Computed values

HSE06 run on Cd₂ZnSe₃ (010) surface (space group #44), 6.3 Å film finished: surface energy = 0.4 J/m²
EAM (force field) run on Ag₄Al₃ (100) surface (space group #12), 11.0 Å film finished: surface energy = 1.0 J/m²
PBEsol run on LaIrAuAl₅ (100) surface (space group #44), 10.3 Å film finished: surface energy = 1.5 J/m²
r2SCAN+D3(BJ) run on Ti₄Al (100) surface (space group #74), 8.8 Å film finished: surface energy = 2.5 J/m²
vdW-DF3-opt1 run on Au3In5Sn (space group Imm2), (010) surface, 13.9 Å film (remark: doubtful: it includes the strain energy of another functional's geometry) finished: surface energy = 0.7 J/m²
r2SCAN run on WC-type hafnium monosulfide (112̄0) surface (space group #187), 6.7 Å film finished: surface energy = 2.0 J/m²
HISS run on Sr8Ag (space group I4/mmm), (001) surface, 8.8 Å film (remark: doubtful: it includes the strain energy of another functional's geometry) finished: surface energy = 0.3 J/m²
WC run on KNaPdSe₂ (110) surface (space group #36), 14.3 Å film (remark: doubtful: it includes the strain energy of another functional's geometry) finished: surface energy = 0.9 J/m²
GAM run on WPt12 (space group Im-3), (001) surface, 11.1 Å film (remark: doubtful: it includes the strain energy of another functional's geometry) finished: surface energy = 1.6 J/m²
PBEsol run on CoTi₂Se₄ (110) surface (space group #12), 10.0 Å film finished: surface energy = 0.8 J/m²
PBEsol run on MgV₂O₆ (magnesium metavanadate) (space group #15), (001)-oriented surface, 5.4 Å film finished: surface energy = 0.7 J/m²
PBEsol run on Hf₂C (001) surface (space group #227), 13.8 Å film finished: surface energy = 2.1 J/m²
WC run on K₂MgGeS₄ (100) surface (space group #5), 10.6 Å film (remark: doubtful: it includes the strain energy of another functional's geometry) finished: surface energy = 0.3 J/m²
HSE06 run on Y₂Co₃Ge (101̄0) surface (space group #194), 4.5 Å film (remark: doubtful: it includes the strain energy of another functional's geometry) finished: surface energy = 0.3 J/m²
r2SCAN run on Ba₂Fe₂OSe₂F₂ (100) surface (space group #139), 8.2 Å film finished: surface energy = 0.7 J/m²
HSE06 run on TiWN (110) surface (space group #109), 4.5 Å film (remark: doubtful: it includes the strain energy of another functional's geometry) finished: surface energy = 3.1 J/m²